Computed values

* wurtzite GaN: DFT-PBE mh* (harmonic average over directions) 0.381 m₀ [experiment: hole mass = 0.8 m_e (wurtzite)]